Calculated properties

## V_O with 2 added F near the a-HfO$_{2}$/a-SiO$_{2}$ interface, 2.0 Å into the amorphous HfO2 from interface 1
hybrid DFT (HSE06) results
remark: one site in one model
net spin polarization N↑ − N↓ in charge state +2: 0.00 μB

## hydroxylated MgO(111), with 13.1 bridging OH per nm², reaction O-H* + SiH3(NiPr2) → O-SiH3* + HNiPr2 (first ligand exchange), 0.91 nm² cell
RPBE//r2SCAN+rVV10 results
remark: r2SCAN+rVV10 missed its lab check on barriers; a higher saddle may lie on the way; a lower path may exist
ΔE‡, largest minimum-to-saddle rise: 1.38 eV
ΔE$_{TS}$ (vs. separated reactants): 1.74 eV
E$_{b}$,rev (largest rise from a minimum to a transition state): 2.14 eV
overall E$_{a}$ (max. rise from any state to a later state, incl. desorption): 1.74 eV

## Si-Ge bond oxidation of the SiGe model cluster SiH$_{3}$-GeH$_{3}$ by aqueous peroxyacetic acid/HF, 3 further explicit waters, etchant at 1 mol/L, its parts already together, one-step oxidation
ωB97M-V/SMD//B3LYP-D4 results
remark: this method missed its lab check; ωB97M-V's barriers for Ge and SiGe are far above those from measured etch rates
activation free energy at 25 °C (largest rise from the reactants or any earlier minimum): 118.4 kJ/mol
base-10 logarithm of the per-bond Eyring rate in s⁻¹ at 25 °C and a pre-associated etchant concentration of 1 mol L⁻¹: -8.0

## m-hafnia, Cu-Sc pair ($\mathrm{Cu_{i}}$–$\mathrm{Sc_{Hf}}$), charge 0
DFT (r2SCAN) results
average net Bader charge of 3 oxygen atoms at a distance of 1.8 Å from the defect centre: -1.32 e
Bader charge of one O atom 2.3 Å from the defect center: -1.35 e
Bader charge on a single O atom at 2.9 Å from the defect centre, the lower of 2 distinct values there: -1.35 e
q$_{Bader}$(O) at 2.9 Å from the defect centre (mean of 2 atoms, higher-valued of 2 distinct sets there): -1.29 e
Bader charge of one O atom 3.0 Å from the defect center: -1.30 e
Bader charge of one Hf atom 3.0 Å from the defect center: 2.65 e

## Rh (Fm-3m), cleavage through a sheet of interstitial F in the (111) plane, 4.0 F per nm² or 1 per 4 primitive cells of the plane, neutral cell, cut between atomic planes 2.19 Å apart
r2SCAN+rVV10 on r2SCAN geometries results
remark: not checked against measurements; r2SCAN probably overstates the clean faces' magnetism
change in the work of rigid separation from the pure host value, per fluorine atom: -3.99 eV
rigid-block cohesive strength estimated at the separation of maximum traction in r2SCAN: 20.2 GPa
relative change in peak traction compared with the pure crystal, estimated at the r2SCAN peak opening: -45.6 %

## N,N'-dimethylacetamidinate (Me-amd) dissociation Al(Me-amd)(CH$_{3}$)* → Al(CH$_{3}$)* + Me-amd* on Al/Ru-terminated RuAl(110), Me-amd: N,N'-dimethylacetamidinate
rev-vdW-DF2 results
remark: this method missed its lab check
activation energy from the adsorbed reactant: 0.25 eV

## bixbyite scandia, N-Mg pair ($\mathrm{N_{O}}$–$\mathrm{Mg_{Sc}}$), in its lowest form at each charge
hybrid DFT (HSE06) results
remark: the supercell may bias an open shell's anisotropy; not checked against measurements
ΔE$_{form}$ at ε$_{vol}$ = -1.5% (hydrostatic), q = +3, E$_{F}$ at VBM: 133 meV
ΔE$_{form}$ at ε$_{vol}$ = +1.5% (hydrostatic), q = +3, E$_{F}$ at VBM: -142 meV
formation energy relative to the unstrained crystal at -2% biaxial strain in the (001) plane, most stable orientation, defect charge +3, Fermi energy at the valence band edge: 318 meV
formation energy relative to the unstrained crystal at +2% biaxial strain in the (001) plane, most stable orientation, defect charge +3, Fermi energy at the valence band edge: -31 meV
E$_{form}$(ε = -1%) − E$_{form}$(ε = 0), uniaxial σ ∥ [110], q = +3, E$_{F}$ = E$_{V}$, lowest-energy orientation: 54 meV
E$_{form}$(ε = +1%) − E$_{form}$(ε = 0), uniaxial σ ∥ [110], q = +3, E$_{F}$ = E$_{V}$, lowest-energy orientation: -33 meV

## a free-standing (100) film of 6 cation layers cut from polar orthorhombic (Pca21) Hf0.5Zr0.5O2, polar axis c, Hf and Zr in alternate planes, 1×2 cell, bare, doped with 1 Ba for Hf and 1 O vacancy per 51 Å² cell, dopants in the middle layers
LDA on r2SCAN+rVV10 geometries results
remark: not checked against measurements
solution energy per barium atom from rock-salt BaO, releasing monoclinic HfO$_{2}$: 1.248 eV per Ba

## trinickel silicide (Ni$_{3}$Si) (#221), vacancy-assisted La migration, on Ni's site, paired with a vacancy of Ni, rich limits set by the pure elements or spontaneous vacancies, ignoring other compounds
optB86b-vdW on r2SCAN geometries results
remark: the same calculation in r2SCAN missed its lab check; an upper bound; diffusion in real samples may be far faster
activation energy for diffusion including vacancy formation in the nickel-rich limit: 1.80 eV
activation energy for diffusion including vacancy formation in the silicon-rich limit: 1.20 eV

## non-polar orthorhombic HfO$_{2}$ (space group Pbcn) co-doped with 6.25 cat.% Al and 6.25 cat.% Nb, clamped to the polar phase's (001) plane at -2% biaxial strain, in its own lowest orientation, one quasi-random Hf28Al2Nb2O64 cell
DFT (r2SCAN) results
remark: not checked against measurements
ΔE relative to the polar Pca2_1 film: -44.3 meV per formula unit

## B(CH$_{3}$)(OCH$_{3}$)$_{2}$ + CH$_{3}$OH → B(OCH$_{3}$)$_{3}$ + CH$_{4}$ (gas-phase protonolysis)
transition-state theory with Eckart tunneling on CCSD(T)//ωB97X-D3(BJ) results
remark: the same calculation in ωB97M-V missed its lab check on rates
common logarithm of the high-pressure limiting rate coefficient in cm³ molecule⁻¹ s⁻¹ at 100 °C: -34.4
common logarithm of the high-pressure limiting rate coefficient in cm³ molecule⁻¹ s⁻¹ at 200 °C: -30.4
common logarithm of the high-pressure limiting rate coefficient in cm³ molecule⁻¹ s⁻¹ at 300 °C: -27.7
common logarithm of the high-pressure limiting rate coefficient in cm³ molecule⁻¹ s⁻¹ at 400 °C: -25.7

## Si (Fd-3m), S on Si's site at the perfect screw dislocation, Burgers vector 1/2⟨110⟩, line along ⟨110⟩, core structure: glide set, reconstructed with a double period, one defect per 15.4 Å of line
HSE06 on r2SCAN geometries results
remark: not checked against measurements
thermodynamically stable defect charge state at the core, midgap Fermi level: 0.00 e
equilibrium charge state q in the bulk for E$_{F}$ = E$_{VBM}$ + E$_{g}$/2: 1 e
(+1/0) transition level above the bulk valence band maximum for the defect at the dislocation core: 0.49 eV
Fermi level above the bulk VBM at which the defect in the bulk changes between charge states +2 and +1: 0.55 eV
Fermi level above the bulk VBM at which the defect in the bulk changes between charge states +1 and 0: 0.92 eV

## amorphous indium gallium zinc oxide with an atomic ratio of In:Ga:Zn = 1:3:6, Ga atom (bonded to 4 O; 2.34 Å from the defect) at two interstitial H from a split H2 (charge 0; as one H on metal and a hydroxyl; the metals nearest to either H are Zn at 1.7 Å, Zn at 1.8 Å, Ga at 2.3 Å, Zn at 2.5 Å and In at 2.7 Å)
LAK on r2SCAN geometries results
remark: such values missed their lab check; a learned potential made the glass
gallium-71 quadrupolar coupling C_Q: -20.4 MHz

## cubic yttria (#206), vacancy-Ge pair ($\mathrm{V_{O}}$–$\mathrm{Ge_{Y}}$), charge -2, spin 1/2, on the Y site with 6 O at a mean 2.28 Å, about C1 symmetry, nucleus: Y with 5 O at 2.20 to 2.36 Å and 1 Ge at 2.94 Å, 2.94 Å from the atom with the most spin
hybrid DFT (HSE06) results
spin density integrated over the atom's Voronoi cell: 0.089 electrons
local s-channel spin population (PAW-sphere projection): 0.009 electrons
p-projected spin magnetization within the atom's PAW sphere: 0.025 electrons
atomic d spin population ρ$_{d}$ (PAW sphere): 0.049 electrons
f-projected spin magnetization within the atom's PAW sphere: 0.003 electrons

## AlN(0001) surface with three F atoms per four surface Al atoms, surface Al atom (bonded to 3 N, and to C of the adsorbate; 1.8 Å below the adsorbate-free surface's top heavy atom) beside reacted ZnEt2 (split into C2H5Zn (on F) and C2H5 (on Al)), coverage 1.00 per nm²
HSE06 ΔSCF on r2SCAN+rVV10 geometries results
remark: its lab check passed, but had no case like this; the slab has an unscreened polarization field; the slab's own field lowers the top's lines by roughly 0.55 eV against the substrate's; other products may be lower
Al 2p3/2 CLS relative to the substrate component: 0.50 eV

## rutile germania (#136), Sb-As pair ($\mathrm{Sb_{Ge}}$–$\mathrm{As_{Ge}}$), in its lowest form at each charge
hybrid DFT (HSE06) results
remark: not checked against measurements
lowest eigenvalue of the elastic dipole tensor in charge state 0 (positive for lattice expansion): 22.5 eV
middle principal value of the elastic dipole tensor P$_{ij}$ at q = 0 (positive = expands the crystal): 26.9 eV
largest eigenvalue of the defect force-dipole tensor at charge 0 (positive when the defect expands the lattice): 35.5 eV

## gas-phase reaction Cu(iPr-fmd) → Cu + iPr-fmd, iPr-fmd: N,N'-diisopropylformamidinato
CCSD(T)//PBE0-D3(BJ) results
remark: not checked against measurements; the program warned about an electronic state
enthalpy of bond dissociation at 298 K: 291.6 kJ/mol

## S-substituted cubic BN (F-43m) ([S] = 2.7×10²¹ cm⁻³, 3.12% of N sites), periodic array of neutral dopants, at the undoped r2SCAN lattice, no spin-orbit coupling
TASK on r2SCAN geometries results
remark: not checked against measurements
E$_{F}$ − E$_{C}$ (rigid-band approximation, undoped host at the same electron concentration): 0.785 eV
density of states at the Fermi energy for a rigid-band model of the pristine host with equal electron density: 5.5e+21 per eV per cm³

## decomposition of MoI$_{4}$* to MoI$_{3}$* + I* over silicon-terminated Mo$_{3}$Si(110) with preadsorbed chlorine (7.4 atoms/nm²), 1.35 nm² cell
r2SCAN+rVV10//rev-vdW-DF2 results
remark: the same calculation in rev-vdW-DF2 missed its lab check on clean surfaces' barriers; the layer rearranges into a higher form than its reference, and a lower one may exist
activation energy from the adsorbed reactant: 0.26 eV

## a single Sb adatom at an A step (with a square microfacet) of Ru(0001)
DFT-PBEsol results
remark: the same calculation in r2SCAN+rVV10 missed its lab check on barriers
activation energy for adatom hopping on the upper terrace: 0.197 eV
barrier to adatom hopping along the ascending step edge, on the lower terrace side: 0.605 eV
step-descent barrier by hopping, from the upper step edge: 0.452 eV
additional step-edge barrier for hopping down, taken as descent saddle energy minus terrace saddle energy: 0.378 eV
E$_{ex}$ for descent of the step (from the upper edge): 0.897 eV
ΔE$_{ES}$ for the exchange mechanism, E$_{TS}$(descent) − E$_{TS}$(terrace): 0.822 eV

## hydroxylated anatase TiO2(001), with 4.7 terminal OH per nm², F atom (bonded to B; one of 3 alike) of intact adsorbed BF3, coverage 0.78 per nm²
r2SCAN on r2SCAN+rVV10 geometries results
remark: the real surface's full reconstruction is left out
Bader atomic charge q(F) in the electronic ground state: -0.84 e
Bader charge of F with the core hole (hole charge included): 0.00 e
increase in the adsorbate's Bader electron population with the core hole (an overestimate of the charge transfer): 0.10
initial-state ΔBE(F 1s) range across like atoms (max − min): 0.35 eV

## O vacancy with 2 N in place of 2 O beside it near the interface of Al2SiO5 on GaN(0001), 0.8 Å into the amorphous Al2SiO5 from interface 1, the Ga face, (0001), of GaN against Al2SiO5
hybrid DFT (HSE06) results
remark: one site in one model; involves a charge at which two N have bonded as N2 or its anion; the defect moves or rebonds away from this site; includes a wider rearrangement of the stack; an unsure charge correction; this method missed its lab check
defect transition level (+4/+3) above E$_{V}$ of GaN: 0.93 eV

## silanol-terminated SiO$_{2}$(101) in the α-cristobalite structure, α$_{OH}$ = 4.9 OH/nm² (single silanols only), reaction O-Si(SiCl3)Cl2* + NH3 → O-Si(SiCl3)Cl(NH2)* + HCl (co-reactant's ligand exchange; following O-H* + Si2Cl6 → O-Si(SiCl3)Cl2* + HCl; the grafted Si is bonded to one O of the surface; SiCl3 = trichlorosilyl), 1.63 nm² cell
ωB97M-V//r2SCAN+rVV10 results
remark: r2SCAN+rVV10 missed its lab check on barriers; the saddle covers only part of the step
energy barrier from a local minimum to a saddle point, largest along the path: 0.77 eV
energy of the transition state above the separated reactants: -0.09 eV

## amorphous indium gallium zinc oxide with an atomic ratio of In:Ga:Zn = 3:1:2, O atom (bonded to 2 In, 1 Ga and 1 Zn; 3.21 Å from the defect) at interstitial H (charge -1; as a hydroxyl; nearest metals Zn at 2.6 Å, In at 2.8 Å, Ga at 2.8 Å, In at 2.8 Å and Zn at 2.9 Å)
DFT (r2SCAN) results
remark: not checked against measurements; a learned potential made the glass; it may ionize in a larger cell; metals trap two of the electrons, and in HSE06 such forms are almost never as stable as charge +1; without the cell's charged background, about 0.2 eV higher per unit of positive charge; with the core hole its sign may differ
O 1s binding energy shift in the initial-state approximation, relative to the O mean in the pristine film: -0.34 eV
initial-state ΔBE(O 1s) vs. the same atom without the defect: -0.17 eV